compound, symmetry, case, observed, method, result
gamma′-vanadium pentoxide, -, -, "V2O5 (Pmmn): cohesive energy = 5.68 eV per atom (atomization enthalpy at 298 K, from measured heats, thermochemical cycle); V2O5 (orthorhombic, Pmmn): density = 3.35 g/cm³ (theoretical density)", r2SCAN+rVV10, density 3.29 g cm⁻³; ΔE vs. competing phases 28 meV/atom; atomization energy per atom 5.92 eV/atom
tetragonal LiMg2Zr, #123, -, -, r²SCAN, mean atomic volume 21.5 A^3/atom
rocksalt yttrium bismuthide, -, -, -, r2SCAN+rVV10, total magnetic moment per atom 0.00 Bohr magnetons per atom
orthorhombic cesium strontium bromide, #62, -, -, HSE, calculated E_gap 5.75 eV
cubic LiScSe2, #227, -, -, r2SCAN+rVV10, total magnetic moment per atom 0.00 Bohr magnetons per atom
monoclinic Ti9Rh7, #8, -, -, r²SCAN, total magnetic moment per atom 0.00 Bohr magnetons per atom
monoclinic CsLuO2, #15, -, -, r²SCAN, total magnetic moment per atom 0.00 Bohr magnetons per atom
tetragonal Ca2AgH6, #139, -, -, r²SCAN, calculated E_gap 0.00 eV
tetragonal HfZrTc, #107, -, -, r²SCAN, density 10.43 g cm⁻³; atomization energy per atom 6.43 eV/atom; N(EF) 0.526 per eV per atom
cubic perovskite CsMgH3, -, carriers: holes, -, a thermal average over PBEsol's bands (fitted to HSE06's), HSE06 hole conductivity mass m*_cond 0.678 m₀
tetragonal Li2SrCaN2, #99, -, -, r²SCAN, mean atomic volume 13.2 A^3/atom
trigonal NaCaCu2As2, #164, -, -, r²SCAN, total magnetic moment per atom 0.00 Bohr magnetons per atom
AlO(OH), R3m, -, "AlO(OH) (boehmite, Cmcm): formation enthalpy = -236.2 kcal/mol", r2SCAN+rVV10, E_form -2.52 eV/atom
monoclinic Mo2SbS2, #11, -, -, r²SCAN, width of the spectral range with hyperbolic behavior 0.25 eV; C* 3; lightness L* 70; a* (CIE 1976 L*a*b*) 0.00; CIE b* -3; plasma energy (minimum over polarisation directions) 1.30 eV
tetragonal NbMoN, #129, -, -, r²SCAN, "r2SCAN square-wire resistivity ρ (w = 8 nm, T = 300 K) 24.3 μΩ-cm"
tetragonal K2HgO2, #139, -, -, r²SCAN, E_form -1.21 eV/atom
cubic Pt7Zn, #225, -, -, r²SCAN, mean atomic volume 15.2 A^3/atom
monoclinic CaCdB8O14, #6, -, -, r²SCAN, mean atomic volume 8.1 A^3/atom
cubic LiTiPdIn, #216, -, -, r²SCAN, density 7.23 g cm⁻³; ΔE vs. competing phases -22 meV/atom; atomization energy per atom 3.71 eV/atom
Ba3In2O6, I4/mmm, -, -, r2SCAN with independent particles and G0W0's gap, high-frequency dielectric constant ε∞ in the independent-particle approximation 3.90
tetragonal titanium(III) oxide, #115, -, -, GGA-PBEsol, total magnetic moment per atom 0.00 Bohr magnetons per atom
HgNiBr4, R-3m, -, -, "r2SCAN+rVV10, averaged at 300 K", average effective mass of holes 1.86 m₀
monoclinic Zn2AlSbN4, #7, -, -, r²SCAN, density 5.71 g cm⁻³; ΔE vs. competing phases 23 meV/atom; atomization energy per atom 3.93 eV/atom
delafossite CuCoO2, -, -, -, r²SCAN, calculated E_gap 1.05 eV